Calculated properties

zinc-blende GaAs [F-43m], Sn on Ga's site next to interstitial H, charge 0
functional: r²SCAN
As Bader charge (mean of 3 atoms, 5.4 Å from defect centre): -0.67 e